According to r2SCAN meta-GGA, SrLaCu$_{4}$ in No. 47 has a mean energy of a set of vacancies of 1.18 eV. At the r2SCAN meta-GGA level, the (20$\bar{1}$) face of moganite (SiO$_{2}$) in No. 15 shows a surface energy of 1.07 J/m². In experiments on SiO2 (phase not stated), the mean surface energy is 0.307 J/m² (silica).